Computed values

Q: What does optB88-vdW//rev-vdW-DF2 give for an adlayer of CH3 on Al-terminated Al3Ta(110) (1.4 nm² cell) (remark: not checked against measurements; the surface itself rearranges; may be far too high, as forms that rebuild the surface were set aside)?
A: The average adsorption energy per adsorbate at a coverage of 12.9 nm⁻² (negative if bound) is -1.45 eV.

Task: estimate the optB88-vdW//rev-vdW-DF2 result for Ti5Si3(0001) slab with Si/Ti termination and a CH3 adsorbate layer (1.44 nm² surface supercell) (remark: not checked against measurements; the surface itself rearranges; at best metastable in rev-vdW-DF2; its magnetic state may differ from rev-vdW-DF2's).
Answer: average adsorption energy per adsorbate at a coverage of 11.1 nm⁻² (negative if bound) -1.60 eV

Task: estimate the rev-vdW-DF2 result for CO-covered W(110) (1.14 nm² surface supercell).
Answer: average adsorption energy per adsorbate at a coverage of 14.1 nm⁻² (negative if bound) -1.79 eV

Q: What does rev-vdW-DF2 give for a layer of PhEt(ads) on Ru(10-15) (1.69 nm² cell, PhEt: ethylbenzene) (remark: not checked against measurements; at best metastable in rev-vdW-DF2; a forced packing, past saturation)?
A: The average adsorption energy per adsorbate at a coverage of 3.0 nm⁻² (negative if bound) is -1.51 eV.

Task: estimate the rev-vdW-DF2 result for CoSi(100) slab with Co/Si termination and a CO adsorbate layer (1.17 nm² surface supercell) (remark: not checked against measurements).
Answer: average adsorption energy per adsorbate at a coverage of 0.9 nm⁻² (negative if bound) -2.08 eV, average adsorption energy per adsorbate at a coverage of 3.4 nm⁻² (negative if bound) -2.09 eV, average adsorption energy per adsorbate at a coverage of 5.1 nm⁻² (negative if bound) -2.09 eV, average adsorption energy per adsorbate at a coverage of 6.0 nm⁻² (negative if bound) -1.89 eV, average adsorption energy per adsorbate at a coverage of 8.5 nm⁻² (negative if bound) -1.47 eV and average adsorption energy per adsorbate at a coverage of 10.2 nm⁻² (negative if bound) -1.29 eV

Q: What does r²SCAN+rVV10//rev-vdW-DF2 give for an adlayer of C6H6 on Si-terminated tetragonal MoSi2(112) (1.65 nm² cell) (remark: not checked against measurements)?
A: The average adsorption energy per adsorbate at a coverage of 0.6 nm⁻² (negative if bound) is -0.88 eV, the average adsorption energy per adsorbate at a coverage of 1.2 nm⁻² (negative if bound) is -0.81 eV and the average adsorption energy per adsorbate at a coverage of 1.8 nm⁻² (negative if bound) is -0.71 eV.

Q: What does r²SCAN+rVV10//rev-vdW-DF2 give for CO adsorbed on Ni-terminated δ-Ni2Si(100) (axes b < a < c) (1.05 nm² surface supercell) (remark: not checked against measurements)?
A: The average adsorption energy per adsorbate at a coverage of 11.5 nm⁻² (negative if bound) is -1.28 eV.

Q: What does optB88-vdW//rev-vdW-DF2 give for AlCl-covered Mo(110) (1.12 nm² surface supercell) (remark: not checked against measurements; lies above a mixture of thinner and denser layers in rev-vdW-DF2)?
A: The average adsorption energy per adsorbate at a coverage of 3.6 nm⁻² (negative if bound) is -2.81 eV.

Q: What does r²SCAN+rVV10//rev-vdW-DF2 give for an adlayer of C2H4 on Ir(111) (1.03 nm² cell) (remark: at best metastable in rev-vdW-DF2; a forced packing, past saturation)?
A: The average adsorption energy per adsorbate at a coverage of 8.7 nm⁻² (negative if bound) is 0.29 eV.

Q: What does RPBE//rev-vdW-DF2 give for CoSi2(110) slab with Co/Si termination and a CH3 adsorbate layer (1.21 nm² surface supercell) (remark: not checked against measurements; a forced packing, past saturation)?
A: The average adsorption energy per adsorbate at a coverage of 13.2 nm⁻² (negative if bound) is -0.61 eV.

Task: estimate the rev-vdW-DF2 result for an adlayer of cod on Pt(111) (1.29 nm² cell, cod: 1,5-cyclooctadiene) (remark: not checked against measurements).
Answer: average adsorption energy per adsorbate at a coverage of 0.8 nm⁻² (negative if bound) -2.26 eV, average adsorption energy per adsorbate at a coverage of 1.6 nm⁻² (negative if bound) -2.03 eV, average adsorption energy per adsorbate at a coverage of 2.3 nm⁻² (negative if bound) -1.93 eV and average adsorption energy per adsorbate at a coverage of 3.1 nm⁻² (negative if bound) -1.80 eV

Q: What does r²SCAN+rVV10//rev-vdW-DF2 give for NO-covered Ni(111) (0.85 nm² surface supercell) (remark: not checked against measurements; lies above a mixture of thinner and denser layers in rev-vdW-DF2)?
A: The average adsorption energy per adsorbate at a coverage of 10.6 nm⁻² (negative if bound) is -2.44 eV.

Q: What does rev-vdW-DF2 give for CO-covered Co(0001) (0.85 nm² surface supercell) (remark: not checked against measurements; a forced packing, past saturation)?
A: The average adsorption energy per adsorbate at a coverage of 15.3 nm⁻² (negative if bound) is -1.36 eV.

Q: What does optB88-vdW//rev-vdW-DF2 give for the NO adsorbate layer on the mixed Ni–Si termination of NiSi(010) (axis convention b < a < c) (1.16 nm² surface supercell) (remark: not checked against measurements)?
A: The average adsorption energy per adsorbate at a coverage of 0.9 nm⁻² (negative if bound) is -2.62 eV, the average adsorption energy per adsorbate at a coverage of 3.5 nm⁻² (negative if bound) is -2.66 eV, the average adsorption energy per adsorbate at a coverage of 4.3 nm⁻² (negative if bound) is -2.52 eV, the average adsorption energy per adsorbate at a coverage of 5.2 nm⁻² (negative if bound) is -2.37 eV and the average adsorption energy per adsorbate at a coverage of 6.9 nm⁻² (negative if bound) is -2.14 eV.

Q: What does RPBE//rev-vdW-DF2 give for an adsorbed layer of CO on Si-terminated NiSi2(111) (1.15 nm² surface supercell) (remark: not checked against measurements; at best metastable in rev-vdW-DF2)?
A: The average adsorption energy per adsorbate at a coverage of 7.8 nm⁻² (negative if bound) is 0.11 eV and the average adsorption energy per adsorbate at a coverage of 9.5 nm⁻² (negative if bound) is 0.13 eV.

Task: estimate the RPBE//rev-vdW-DF2 result for an adlayer of NO on Rh(211) (1.07 nm² cell).
Answer: average adsorption energy per adsorbate at a coverage of 13.1 nm⁻² (negative if bound) -1.47 eV, average adsorption energy per adsorbate at a coverage of 14.1 nm⁻² (negative if bound) -1.36 eV and average adsorption energy per adsorbate at a coverage of 16.9 nm⁻² (negative if bound) -0.84 eV

Q: What does RPBE//rev-vdW-DF2 give for an adlayer of CO on Si-terminated PtSi(011) (axes b < a < c) (1.58 nm² surface supercell) (remark: not checked against measurements; at best metastable in rev-vdW-DF2; lies above a mixture of thinner and denser layers in rev-vdW-DF2)?
A: The average adsorption energy per adsorbate at a coverage of 10.1 nm⁻² (negative if bound) is 0.14 eV.

Task: estimate the RPBE//rev-vdW-DF2 result for an adsorbed layer of NO on Si-terminated Mo5Si3(110) (1.01 nm² surface supercell) (remark: not checked against measurements; at best metastable in rev-vdW-DF2; lies above a mixture of thinner and denser layers in rev-vdW-DF2).
Answer: average adsorption energy per adsorbate at a coverage of 8.0 nm⁻² (negative if bound) -1.30 eV

Q: What does rev-vdW-DF2 give for CO-covered Sc/Si-terminated ScSi(010) (c < a < b setting) (1.16 nm² surface supercell) (remark: not checked against measurements; the surface itself rearranges; at best metastable in rev-vdW-DF2; the program warned about an electronic state; may be far too high, as forms that rebuild the surface were set aside)?
A: The average adsorption energy per adsorbate at a coverage of 14.6 nm⁻² (negative if bound) is -0.82 eV.

Task: estimate the optB88-vdW//rev-vdW-DF2 result for NiAl(110) slab with Al/Ni termination and a CH3 adsorbate layer (0.94 nm² surface supercell) (remark: not checked against measurements; a forced packing, past saturation).
Answer: average adsorption energy per adsorbate at a coverage of 11.7 nm⁻² (negative if bound) -1.30 eV

Task: estimate the r²SCAN+rVV10//rev-vdW-DF2 result for an adsorbed layer of AlF on Al-terminated Al3Ti(110) (1.4 nm² surface supercell) (remark: not checked against measurements; lies above a mixture of thinner and denser layers in rev-vdW-DF2).
Answer: average adsorption energy per adsorbate at a coverage of 4.3 nm⁻² (negative if bound) -2.40 eV

Q: What does r²SCAN+rVV10//rev-vdW-DF2 give for an adlayer of CO on the Si-terminated (011) surface of MnP-type RhSi (lattice parameters b < a < c) (1.58 nm² surface supercell) (remark: not checked against measurements; at best metastable in rev-vdW-DF2)?
A: The average adsorption energy per adsorbate at a coverage of 12.6 nm⁻² (negative if bound) is -0.79 eV.

Q: What does optB88-vdW//rev-vdW-DF2 give for NO(ads) on RuSi(110) (CsCl structure type), mixed Ru–Si termination (0.97 nm² surface supercell) (remark: not checked against measurements)?
A: The average adsorption energy per adsorbate at a coverage of 1.0 nm⁻² (negative if bound) is -1.97 eV, the average adsorption energy per adsorbate at a coverage of 4.1 nm⁻² (negative if bound) is -1.83 eV, the average adsorption energy per adsorbate at a coverage of 6.2 nm⁻² (negative if bound) is -1.75 eV, the average adsorption energy per adsorbate at a coverage of 8.2 nm⁻² (negative if bound) is -1.69 eV, the average adsorption energy per adsorbate at a coverage of 9.3 nm⁻² (negative if bound) is -1.64 eV and the average adsorption energy per adsorbate at a coverage of 10.3 nm⁻² (negative if bound) is -1.51 eV.

Q: What does optB88-vdW//rev-vdW-DF2 give for HfN(100) slab with Hf/N termination and a NO adsorbate layer (1.03 nm² surface supercell) (remark: not checked against measurements; the surface itself rearranges)?
A: The average adsorption energy per adsorbate at a coverage of 5.8 nm⁻² (negative if bound) is -2.91 eV and the average adsorption energy per adsorbate at a coverage of 6.8 nm⁻² (negative if bound) is -2.72 eV.

Task: estimate the optB88-vdW//rev-vdW-DF2 result for an adlayer of NH3 on Al-terminated RuAl(100) (1.07 nm² cell) (remark: not checked against measurements; at best metastable in rev-vdW-DF2; the program warned about an electronic state).
Answer: average adsorption energy per adsorbate at a coverage of 8.4 nm⁻² (negative if bound) -0.57 eV

Q: What does RPBE//rev-vdW-DF2 give for an adlayer of AlCl on Al/Sc-terminated Al3Sc(111) (1.16 nm² cell) (remark: not checked against measurements)?
A: The average adsorption energy per adsorbate at a coverage of 0.9 nm⁻² (negative if bound) is -1.80 eV and the average adsorption energy per adsorbate at a coverage of 10.3 nm⁻² (negative if bound) is -1.41 eV.

Q: What does RPBE//rev-vdW-DF2 give for the (001) facet of θ-CuAl2, Al-terminated, with adsorbed NO (1.46 nm² surface supercell) (remark: not checked against measurements; lies above a mixture of thinner and denser layers in rev-vdW-DF2)?
A: The average adsorption energy per adsorbate at a coverage of 2.7 nm⁻² (negative if bound) is -2.62 eV.

Task: estimate the RPBE//rev-vdW-DF2 result for an adlayer of CO on Si-terminated IrSi(011) (axes b < a < c) (1.57 nm² surface supercell) (remark: not checked against measurements; the surface itself rearranges; at best metastable in rev-vdW-DF2; a forced packing, past saturation).
Answer: average adsorption energy per adsorbate at a coverage of 15.3 nm⁻² (negative if bound) 0.23 eV

Task: estimate the RPBE//rev-vdW-DF2 result for an overlayer of NO on the N-terminated (10-11) surface of ε-TaN (1.12 nm² surface supercell) (remark: not checked against measurements; the surface itself rearranges; at best metastable in rev-vdW-DF2).
Answer: average adsorption energy per adsorbate at a coverage of 6.3 nm⁻² (negative if bound) -2.13 eV

Q: What does RPBE//rev-vdW-DF2 give for an adlayer of AlF on Al/Ir-terminated IrAl(110) (1.02 nm² cell) (remark: not checked against measurements; the surface itself rearranges; at best metastable in rev-vdW-DF2)?
A: The average adsorption energy per adsorbate at a coverage of 12.7 nm⁻² (negative if bound) is -1.96 eV.

Q: What does rev-vdW-DF2 give for N(CH3)3-covered Cu(111) (0.9 nm² surface supercell)?
A: The average adsorption energy per adsorbate at a coverage of 1.1 nm⁻² (negative if bound) is -0.82 eV and the average adsorption energy per adsorbate at a coverage of 2.2 nm⁻² (negative if bound) is -0.68 eV.

Q: What does r²SCAN+rVV10//rev-vdW-DF2 give for CoAl(110) slab with Al/Co termination and a NH3 adsorbate layer (0.91 nm² surface supercell) (remark: not checked against measurements; the slab's lower magnetic state isn't used)?
A: The average adsorption energy per adsorbate at a coverage of 1.1 nm⁻² (negative if bound) is -1.12 eV, the average adsorption energy per adsorbate at a coverage of 2.2 nm⁻² (negative if bound) is -1.05 eV, the average adsorption energy per adsorbate at a coverage of 3.3 nm⁻² (negative if bound) is -0.92 eV, the average adsorption energy per adsorbate at a coverage of 4.4 nm⁻² (negative if bound) is -0.85 eV, the average adsorption energy per adsorbate at a coverage of 5.5 nm⁻² (negative if bound) is -0.75 eV and the average adsorption energy per adsorbate at a coverage of 6.6 nm⁻² (negative if bound) is -0.65 eV.